Computed values

Within PBEsol, BaAgIBr2 in C2/m is found to have a bulk modulus K of 24 GPa.
tetragonal ordered Ti₀.₂₅Hf₀.₂₅Zr₀.₅ in #123 was studied in HSE06, where its bulk modulus K equals 98 GPa.